Calculated properties

Zr₂Pd₂LiAg [Amm2, No. 38] | LDA (remark: doubtful: it includes the strain energy of another functional's geometry) | ΔE_mix vs. I4mm ZrPdAg and I4mm ZrPdLi: -19.91 meV atom⁻¹